amorphous Si3N4 with surface densities of 4.3 NH2 and 4.3 NH per nm², MoOF4 adsorbed on a full inhibitor layer of acetylacetone (enol) (bound by Hacac + NH2* → C5H7O2* + NH3; 3.4 per nm²), simulation cell cross-section 1.16 nm² | transition-state theory on optB88-vdW//r²SCAN+rVV10 (remark: not checked against measurements; one patch of a glass that a learned potential made; the slab has a lower form; with estimated vibrations) | Arrhenius Ea for molecular desorption at 400 °C 1.18 eV | lg(k_des/s⁻¹), molecular desorption, T = 250 °C 4.5 | lg(k_des/s⁻¹), molecular desorption, T = 400 °C 7.1 | lg(k_des/s⁻¹), molecular desorption, T = 550 °C 8.7
amorphous SiO2 with 4.1 Si-CH3 groups/nm², butanethiol adsorbed, simulation cell cross-section 1.45 nm² | transition-state theory on r²SCAN+rVV10 (remark: not checked against measurements; one patch of a glass that a learned potential made; the slab may have a lower form) | Arrhenius Ea for molecular desorption at 250 °C 0.46 eV | log10 of the pre-exponential for desorption of the adsorbed molecule without reaction, in s⁻¹, at 250 °C 16.8 | lg(k_des/s⁻¹), molecular desorption, T = 150 °C 11.3 | lg(k_des/s⁻¹), molecular desorption, T = 250 °C 12.3 | lg(k_des/s⁻¹), molecular desorption, T = 350 °C 13.0